{"compound": "Sr3SiN3", "space_group": "R-3, no. 148", "system": "elements: metals", "method": "r2SCAN meta-GGA", "minimum site-exchange energy of two unlike atoms [eV]": 3.32}
{"compound": "Cr4O5F2", "space_group": "C2/c", "method": "r²SCAN+U+rVV10", "net magnetization [μ_B/atom]": 0.00}
{"compound": "Rb3NbO4", "space_group": "P213", "method": "HSE06 hybrid DFT", "calculated Eg^dir [eV]": 5.11, "calculated fundamental gap including spin–orbit effects [eV]": 5.10, "ρ_calc [g/cm3]": 3.81, "signed distance to the hull of all other phases (positive above) [meV atom⁻¹]": 14}
{"compound": "K6SeS2", "space_group": "Immm, no. 71", "method": "r2SCAN meta-GGA", "hole self-trapping energy [eV]": 0.41, "single-particle level of the hole polaron measured from the VBM [eV]": 0.93}